Calculated properties

Within r²SCAN+SOC, the (100) facet of Al1 Ru1 Zr1 in No. 63 (6.1 Å thick film) (remark: doubtful: it includes the strain energy of another functional's geometry) is found to have an E_surf of 2.14 J/m². Pt substituting for Sn in kesterite Cu2ZnSnSe4 in I-4 (1 in 5) was studied in HSE06 (remark: doubtful: it includes the strain energy of another functional's geometry), where its energy of substitution equals 2.61 eV. P-site Sn (Sn_P) in Al5 P4 Sb1 in No. 82 (1 in every 16 substituted) was studied in SCAN+rVV10, where its total magnetization of the cell equals 0.998 μ_B and its maximum local spin moment equals 0.196 μ_B. Cu-site Ca (Ca_Cu) in Cu2 S4 Si1 Zn1 in No. 31 (1 in every 8 substituted) was studied in r²SCAN, where its cell length a equals 7.525 angstrom, its b lattice parameter equals 6.503 angstrom, its c equals 6.114 angstrom, its average of the 4 shortest interatomic distances from the doping site equals 2.648 angstrom and its atomic volume change ΔΩ/Ω0 equals 4.381 %. Au2 Cd3 Se12 Te6 Zn13 in No. 8 (middle pair) was studied in PBEsol (remark: doubtful: the reference from which the result counts may be unsound), where its pair binding energy (negative = bound) equals -0.176 eV. A (10-11) film of BaGa3 (about 7 Å thick, with Ge for the outermost Ga) was studied in r²SCAN, where its D(E) averaged from about 0.2 eV below to about 0.2 eV above EF equals 0.319 states/eV per atom. Within r²SCAN, Cd1 O3 Sn1 in No. 161 is found to have a ΔEf of -1.63 eV per atom. Within HSE06, Ag substituting for Ru (site 1 of 9) in Ru9Ir7 in P3m1 (3.7% Ag) is found to have a D(E) averaged from about 0.4 eV below to about 0.4 eV above EF of 0.716 states/eV per atom. Within PBEsol, a neutral Eu vacancy (V_Eu) in B6 Eu1 in No. 221 (28-atom simulation cell, Eu-rich chemical potentials) is found to have an E_f of 5.44 eV. In-site Cd (Cd_In) (site 2 of 3) in Al3 As1 In3 P5 in No. 1 (1 in every 6 substituted) was studied in AM05, where its calculated maximum gap around the Fermi energy equals 1.338 eV and its calculated energy gap between occupied and unoccupied states equals 0.000 eV. Within r²SCAN+rVV10, the (110) facet of Pb4 S5 Sn1 in No. 87 (19.7 Å thick film) is found to have an E_vac − E_VBM of 4.07 eV. Within MACE-MPA-0+D3(BJ) (machine-learned potential), Cu3VSeS3 in R3m is found to have a polycrystalline transverse sound velocity of 2.606 km s⁻¹ and a θD^el of 321.1 K.